Crystal & Space group & System & Functional & Remark & Result & experimental value \\
\hline
tetragonal WMoCuAl$_{5}$ & P4/mmm, No. 123 & +1.5% [110]/[001] shear strain & MACE-MPA-0 (machine-learned potential) & - & E$_{strain}$ 1.053 meV atom⁻¹; shear stress τ 1.575 GPa & - \\
HfZrW2Mo2 & Imm2 & - & MS2 & - & calculated electronic band gap 0.00 eV & - \\
Ta$_2$InLuO$_8$ & P2, monoclinic & (001) plane strained biaxially by -1.5% & rSCAN & - & CBM effective mass 2.01 mₑ & - \\
NiPd$_2$PtSi$_4$ & P4mm, tetragonal & (001) plane strained biaxially by -3.6% & DFT (PBEsol) & doubtful: the k-mesh, or the interpolation on it, may be too coarse & average DOS within approximately ±0.2 eV of the Fermi level 0.283 states/eV per atom & - \\
CdSnO3 & C2/m & -2% biaxial strain in the (001) plane & DFT (LDA) & - & cell parameter a 13.64 Å; lattice parameter b 3.194 Å; c-axis lattice parameter 6.351 Å; D$_{calc}$ 6.921 g/cm3; average nearest-neighbor distance 2.033 Å; shortest O–X distance (X in the first shell) 1.949 Å & unstrained CdSnO3 (perovskite type, Pnma): density = 7.615 g/cm³ (X-ray cell volume) \\
Ga$_4$InAs$_2$Sb$_3$ & R3m, rhombohedral & - & DFT (PBEsol) & - & volume 27.3 Å³ per atom & - \\
Pt$_6$ZrSi$_6$ & P6/mmm, hexagonal & at a pressure of 10 GPa & DFT (PBEsol) & doubtful & average DOS within approximately ±0.4 eV of the Fermi level 0.452 states/eV per atom & - \\
berlinite AlPO4 & P3121 & +1.2% shear strain between [1-100] and [11-20] & DFT (PBE) & doubtful & hole effective mass (harmonic mean over directions) 4.029 mₑ & - \\
Ga$_8$P$_7$As & Cm, monoclinic & - & DFT (r2SCAN) & - & D$_{calc}$ 4.297 g/cm3; average nearest-neighbor distance 2.363 Å; cell parameter a 13.41 Å; lattice parameter b 7.744 Å; c-axis lattice parameter 6.705 Å; angle between the a and c axes of the conventional cell 109.5 deg & - \\
VS$_2$ & P-3m1, trigonal & - & PBE+D3(BJ) & doubtful & average DOS within approximately ±0.2 eV of the Fermi level 0.686 states/eV per atom; c-axis Drude plasma frequency 2.737 eV; ρλ along the c-axis 22.26 10⁻¹⁶ Ω m² & - \\
La2BiAlO6 & P-6m2 & - & DFT (PBE) & - & volume 16.1 Å³ per atom & - \\
Nb$_4$TaTiN$_6$ & P3m1, trigonal & - & DFT (PBE) & - & volume 10.8 Å³ per atom & - \\
K2ClBr & R-3m & -3% biaxial strain in the (0001) plane & PBE0@PBE & - & calculated smallest valence-to-conduction band gap at the same k-point 6.590 eV & - \\
Zn$_2$PBr & - & 2D sheet & PET-OMAD-S (machine-learned potential) & - & in-plane ⟨Y$_{2D}$⟩ 53.03 N/m & - \\
SiGe & P-6m2, hexagonal & -0.8% axial strain in the [11-20] direction & PET-OMat-S (machine-learned potential) & - & volume 21.9 Å³ per atom & - \\
ScCl$_3$ & R-3, rhombohedral & (0001) plane strained biaxially by +1.5% & HSE06+D3(BJ) & - & calculated smallest valence-to-conduction band gap at the same k-point 5.383 eV & - \\